Calculated properties

Within GGA-PBEsol, the (001) surface of CaRhSn2 [Cmcm, orthorhombic] (7.5 Å thick film) is found to have a surface energy per unit area of 1.06 J/m². The neutral point defect V_Cu (4-fold site) in Ca2LaCu4Si4 [Immm, orthorhombic] (vs. pure elements, 33 atoms/cell) was studied in DFT-LDA (remark: doubtful: it includes the strain energy of another functional's geometry), where its E_form equals 1.29 eV. The point defect Cu_Pt (site 1 of 2) in Ba6Pt2PdAu [R3, rhombohedral] (substitution level 1/6) was studied in GGA-PBEsol, where its substitution energy equals 1.71 eV. The point defect As_S in Ba2SH2 [P-3m1, trigonal] (substitution level 1/6) was studied in r²SCAN, where its net magnetic moment of the simulation cell (spin only) equals 1 μB. CoPt4Ni3Si4 [Pm, monoclinic] was studied in r2SCAN+SOC, where its density of electronic states g(E) within roughly 0.4 eV on either side of the Fermi level equals 0.297 states/eV per atom. The point defect Sb_P (site 2 of 3) in In6P5As [P-4m2, tetragonal] (substitution level 1/10) was studied in r2SCAN+SOC (remark: doubtful: it includes the strain energy of another functional's geometry), where its substitution energy equals 0.58 eV. Within HSE03, the (0001) surface of Fe3As [P63/mmc, hexagonal] (10.5 Å thick film) is found to have a density of electronic states g(E) within roughly 0.2 eV on either side of the Fermi level of 0.320 states/eV per atom, a DOS spin polarization near EF of -44.09 % and a largest local magnetic moment (spin contribution) of 3.248 μB. CaMn2O8 [P-3m1, trigonal] was studied in r2SCAN+rVV10, where its V/N equals 14.0 Å3/atom.